Calculations on cubic Sr6SnO8 (Fm-3m, no. 225) with N12 yield an enthalpy of formation of -2.48 eV per atom.

With SevenNet-0 (machine-learned potential), we obtain for tetragonal La2Dy2Ge2O (I4/mmm, no. 139) an enthalpy of formation of -1.48 eV per atom.

With SCAN, we obtain for orthorhombic TiTa2C (Cmmm, no. 65) (remark: doubtful: it includes the strain energy of another functional's geometry) an enthalpy of formation of -0.41 eV per atom.

With MACE-MPA-0 (machine-learned potential), we obtain for monoclinic Pt6Mn5Al (C2/m, no. 12) (remark: not the ground state) an enthalpy of formation of -0.39 eV per atom.

Calculations on trigonal Fe3Co3Ni4 (P3m1, no. 156) with r²SCAN+rVV10 (remark: doubtful: it includes the strain energy of another functional's geometry) yield an enthalpy of formation of 0.02 eV per atom.

With r²SCAN+rVV10, we obtain for AgCuHgSiSe4 (I-4) an enthalpy of formation of -0.31 eV per atom.

Calculations on Mg3HgZn4S8 (P3m1) with PBEsol yield an enthalpy of formation of -0.93 eV per atom.

Calculations on orthorhombic Hf3SnO8 (Cmmm, no. 65) with HSE06 (remark: doubtful: it includes the strain energy of another functional's geometry) yield an enthalpy of formation of -3.00 eV per atom.

Calculations on rhombohedral Sc4PtNi2Ga (R-3m, no. 166) with HSE06 yield an enthalpy of formation of -0.79 eV per atom.

Calculations on tetragonal SrLa2Te2F4 (I4/mmm, no. 139) with PBEsol+D3 yield an enthalpy of formation of -3.26 eV per atom.

With r2SCAN, we obtain for orthorhombic PtAu2Ag4 (Cmmm, no. 65) an enthalpy of formation of -0.02 eV per atom.

Calculations on trigonal SrWF6 (P312, no. 149) with PBEsol yield an enthalpy of formation of -2.84 eV per atom.

Calculations on monoclinic Sb6S4Se2Te3 (Cm, no. 8) with PET-OMAD-S (machine-learned potential) (remark: doubtful: it includes the strain energy of another functional's geometry) yield an enthalpy of formation of -0.21 eV per atom.

Calculations on LaAgAuGa2 (P4/nmm) with SevenNet-0 (machine-learned potential) yield an enthalpy of formation of -0.54 eV per atom.

With SOGGA11, we obtain for hexagonal NaICl2 (P6_3/mmc, no. 194) an enthalpy of formation of -0.88 eV per atom.

Calculations on hexagonal Hf2CrN (P6_3/mmc, no. 194) with PBEsol (remark: not the ground state) yield an enthalpy of formation of -0.68 eV per atom.

Calculations on monoclinic InGaAlSb3 (Cm, no. 8) with HSE06 yield an enthalpy of formation of -0.25 eV per atom.

With HSE06, we obtain for monoclinic TaV3Co4Ge4 (Cm, no. 8) (remark: doubtful: it includes the strain energy of another functional's geometry) an enthalpy of formation of -0.18 eV per atom.

With HSE06, we obtain for rhombohedral Cd7STe6 (R3m, no. 160) an enthalpy of formation of -0.59 eV per atom.

With PBEsol, we obtain for Pd3InSn2 (P6/mmm) an enthalpy of formation of -0.52 eV per atom.

With r2SCAN, we obtain for monoclinic La8Hg2Ag (C2/m, no. 12) an enthalpy of formation of -0.28 eV per atom.

Calculations on orthorhombic Al2TeSe (Ima2, no. 46) with PET-MAD-S 1.6 (machine-learned potential) (remark: doubtful: it relaxed to a cell whose proportions differ from the given one's by over 8%) yield an enthalpy of formation of -0.34 eV per atom.

Calculations on rhombohedral Ba2ZnB2O6 (R-3m, no. 166) with r2SCAN yield an enthalpy of formation of -2.70 eV per atom.

With PBEsol, we obtain for orthorhombic V5CuC2 (Immm, no. 71) an enthalpy of formation of -0.32 eV per atom.

With PBEsol, we obtain for orthorhombic CaPb2Hf3O9 (Cmmm, no. 65) an enthalpy of formation of -2.85 eV per atom.

With PBEsol, we obtain for trigonal YLuAl2O6 (P-3m1, no. 164) an enthalpy of formation of -3.30 eV per atom.

With LDA, we obtain for Fe2Ni9Sn (P4/mmm) (remark: doubtful: it includes the strain energy of another functional's geometry) an enthalpy of formation of -0.08 eV per atom.

With AM05, we obtain for orthorhombic VFeIr2 (Pmmm, no. 47) an enthalpy of formation of -0.31 eV per atom.

Calculations on rhombohedral Mg3Y2O6 (R3m, no. 160) with rMS-RPBEl (remark: doubtful: it includes the strain energy of another functional's geometry) yield an enthalpy of formation of -2.82 eV per atom.

With r²SCAN-L, we obtain for rhombohedral Cd4SnSTe4 (R-3m, no. 166) (remark: doubtful: it includes the strain energy of another functional's geometry) an enthalpy of formation of -0.40 eV per atom.

With r2SCAN, we obtain for monoclinic InBiS2 (C2/c, no. 15) an enthalpy of formation of -0.52 eV per atom.

Calculations on orthorhombic Zn4SeTe3 (Cmmm, no. 65) with r2SCAN yield an enthalpy of formation of -0.28 eV per atom.